Computed values

Q: What does PET-OMat-S (machine-learned potential) give for ZnAgSb (zinc silver antimonide) (space group P4/nmm)?
A: The heat of formation is 0.07 eV/atom.

Task: estimate the optB86b-vdW result for Al2In3As3P2 (space group Cm) (remark: doubtful: it includes the strain energy of another functional's geometry).
Answer: heat of formation -0.32 eV/atom

Task: estimate the DFT (r2SCAN) result for Y2ZrAs3 (space group I4/mmm) (remark: doubtful).
Answer: heat of formation -1.63 eV/atom

Q: What does hybrid DFT (HSE06) give for SrAg2S2 (space group I41/amd)?
A: The heat of formation is -1.01 eV/atom.

Q: What does AM05 give for Cd2Mg3STe4 (space group R3m)?
A: The heat of formation is -0.65 eV/atom.

Task: estimate the PBEsol+SOC result for TaVN (space group P31m) (remark: doubtful: it includes the strain energy of another functional's geometry).
Answer: heat of formation -1.04 eV/atom

Q: What does PET-OMat-S (machine-learned potential) give for intermetallic HfCuAl2 (space group P4/mmm)?
A: The heat of formation is -0.35 eV/atom.

Q: What does SCAN+rVV10 give for intermetallic PtCuGa2 (space group I-4m2)?
A: The heat of formation is -0.40 eV/atom.

Task: estimate the hybrid DFT (HSE06) result for Zr2InN (zirconium indium nitride) (space group R-3m).
Answer: heat of formation -1.15 eV/atom

Q: What does DFT (r2SCAN) give for RbCsH2S2 (space group Pm)?
A: The heat of formation is -0.92 eV/atom.

Q: What does DFT (r2SCAN) give for Pb4SrSeS4 (space group Imm2)?
A: The heat of formation is -1.04 eV/atom.

Task: estimate the DFT (PBEsol) result for WO3 (tungsten oxide) (space group Im-3).
Answer: heat of formation -2.18 eV/atom
In the lab, WO3 (P21/c) shows a formation enthalpy of -201.45 kcal/mol (298 K, yellow form).

Q: What does MS0 give for Zn3MgSTe3 (space group Pmm2)?
A: The heat of formation is -0.68 eV/atom.

Q: What does r²SCAN+D3(BJ)-ATM give for ScRbO2 (scandium rubidium oxide) (space group P63/mmc)?
A: The heat of formation is -2.70 eV/atom.

Task: estimate the DFT (PBEsol) result for intermetallic Zr2VIn3 (space group R-3m).
Answer: heat of formation -0.10 eV/atom

Task: estimate the RPA@r²SCAN result for CaMg2Ga2N4 (calcium magnesium gallium nitride) (space group Cm).
Answer: heat of formation -0.79 eV/atom